Computed values

At the r²SCAN+rVV10 level, an unsupported (011) nanosheet comprising 6 cationic layers of m-HfO2 (P21/c) (bare surfaces) (remark: not checked against measurements) shows an in-plane surface stress τ in the direction of the 5.09 Å cell vector (positive in tension) of -1.84 N/m, a surface stress perpendicular to the 5.09 Å cell edge (tensile positive) of 1.93 N/m and a magnitude of the surface stress f_xy (x along the 5.09 Å cell edge) of 0.29 N/m.